With r2SCAN, we obtain for Ag2ZnSiO4 (space group Pc) (no spin) a crystal density of 5.97 g/cm^3 and a cohesive energy per atom of 4.51 eV atom⁻¹.